First-principles data

crystal; symmetry; system; theory; remark; result
trigonal Cd₅HgS₅Se; No. 156; -; PET-OMAD-S (machine-learned potential); -; "isotropic shear modulus μ (Hill approximation) 15.51 GPa; polycrystalline Young's modulus (Hill) 42.72 GPa; elastic tensor component C11 79.54 GPa; elastic tensor component C12 50.25 GPa; elastic tensor component C13 43.01 GPa; elastic tensor component C33 91.02 GPa"
monoclinic HfWO₅; No. 6; sheared by +1.2% between the [010] and [001] axes; mBJ; -; electron effective mass 0.92 m₀
TiSi2O6; C2; +2% biaxial strain in the (100) plane; GGA-PBE; -; atomic volume 15.0 Å^3/atom
TiMoSTe3; P3m1; -; rev-vdW-DF2; -; "density 6.373 g/cm3; average nearest-neighbor distance 2.641 angstrom; cell parameter a 3.532 angstrom; lattice constant c 13.48 angstrom; mean bond length between the Ti site and its 6 nearest neighbours 2.619 angstrom"
rhombohedral Ba₂CdB₆O₁₂; No. 148; -; vdW-DF2; doubtful: it includes the strain energy of another functional's geometry; E_form -2.86 eV/atom
Ga8Se5S3; P3m1; +0.5% biaxial strain in the (0001) plane; r²SCAN+D3(BJ)-ATM; -; calculated lowest direct bandgap 1.480 eV
Ru2PtNiGe4; Pm; +1% uniaxial strain along [100]; GGA-PBEsol; -; atomic volume 14.6 Å^3/atom
trigonal Mo₃CrS₄Se₄; No. 156; -; GFN1-xTB (tight binding); doubtful: it relaxed to a cell whose proportions differ from the given one's by over 8%; calculated energy band gap 0.00 eV
rhombohedral Ta₂NbW₂C₅; No. 166; -; SCAN; doubtful: it includes the strain energy of another functional's geometry; E_form -0.23 eV/atom
cubic SmScIr₄; No. 216; -; GGA-PBEsol; -; E_form -0.64 eV/atom
Ni2MnSi; Fm-3m; -; GGA-PBEsol; -; "density of states N(E) averaged over approximately EF ± 0.2 eV 0.686 states/eV per atom; average electron speed at the Fermi level 3.872 10⁵ m/s; DOS spin polarization near EF -30.21 %; max. atomic spin moment ms 3.200 μ_B"
LiLaIn6; P4/mmm; +3% uniaxial strain along [110]; PBE+SOC; -; calculated energy band gap 0.00 eV